Simulation summary

In-Zn-O in the amorphous phase (In:Zn at. ratio 1:3), Zn atom (bonded to 4 O at 1.87 to 2.03 Å), pristine structure from quench run 3 | r2SCAN with semicore states (remark: such values missed their lab check; a learned potential made the glass; the sign means little, as η is near 1) | ⁶⁷Zn NQCC (C_Q) -25.0 MHz
amorphous InGaZnO4 of low density (5.24 g/cm³), Zn atom (bonded to 4 O at 1.92 to 2.06 Å), defect-free, quenched sample 4 | r2SCAN with semicore states (remark: such values missed their lab check; a learned potential made the glass) | ⁶⁷Zn NQCC (C_Q) 27.3 MHz
amorphous In-Ga-Zn-O (In:Ga:Zn = 3:1:2), Zn atom (bonded to 4 O at 1.91 to 2.00 Å) (the lower in coupling of 2 such), pristine structure from quench run 1 | HSE06 on r2SCAN geometries (remark: such values missed their lab check; a learned potential made the glass) | ⁶⁷Zn NQCC (C_Q) 14.8 MHz
amorphous In-Ga-Zn-O (In:Ga:Zn = 1:3:6), Zn atom (bonded to 5 O; 3.71 Å from the defect) at an O vacancy holding one H (charge -1; as H on metal; the missing O was bonded to 1 Ga and 2 Zn; nearest metals Ga at 1.5 Å, Zn at 1.7 Å, Zn at 1.8 Å, Zn at 2.7 Å and Ga at 3.3 Å) | HSE06 on r2SCAN geometries (remark: such values missed their lab check; a learned potential made the glass; metals trap two of the electrons, and in HSE06 such forms are almost never as stable as charge +1) | ⁶⁷Zn NQCC (C_Q) -6.2 MHz